BaSrO2 (Imma), P-1 order / DFT (PBEsol) (remark: doubtful: it includes the strain energy of another functional's geometry) / ΔE relative to the R3̄m configuration: 13.07 meV/atom
NbVN₂ (Pmm2) / r2SCAN meta-GGA / density of states within about 0.2 eV of the Fermi energy: 0.107 states/eV per atom / isotropic shear modulus μ (Hill approximation): 238.8 GPa / Hill-averaged Young's modulus: 577.9 GPa
K₄ZnP₂ (R3̄m) / DFT (PBEsol) (remark: doubtful) / direction-averaged optical dielectric constant: 4.730 / mean long-wavelength refractive index: 2.175
zinc indium telluride (ZnIn₂Te₄) (I4̄), under an applied pressure of 1.5 GPa / DFT (PBEsol) / lowest optical phonon frequency at Γ (imaginary shown as negative): 47.83 cm⁻¹
Ga₂AlSb₃ (Imm2), under an applied pressure of 3 GPa / DFT (PBE) / lowest optical phonon frequency at Γ (imaginary shown as negative): 52.29 cm⁻¹
AlGaP₂ (R3m) / GFN1-xTB (tight binding) / volume: 22 Å³ per atom
stannic sulfide (SnS₂), sheet / rSCAN / ionization energy: 7.2 eV
Sn₃Se₂Te (Immm) / PET-OMAD-S (machine-learned potential) (remark: without LO-TO splitting) / ω_max(Γ): 124 cm⁻¹
Cd₂SSe (R3m), (0001) in-plane biaxial strain of +1.5% / SevenNet-0+D3(BJ) (machine-learned potential) / lowest optical phonon frequency at Γ (imaginary shown as negative): 38.75 cm⁻¹
orthorhombic palladium monogermanide / MACE-MPA-0 (machine-learned potential) / formation energy from the elements: -0.5 eV atom⁻¹
titanium orthosilicate (TiSiO₄) (C2) / DFT (PBE) / ρ: 2.028 g/cm3 / nearest-neighbor distance averaged over all atoms: 1.705 Å / unit-cell parameter a: 9.225 Å / unit cell dimension b: 5.328 Å / cell length c: 9.326 Å / conventional-cell β: 90.22 degrees
B2 nickel monoaluminide / AM05 / bulk modulus B0: 177 GPa [experiment: bulk modulus = 166 GPa]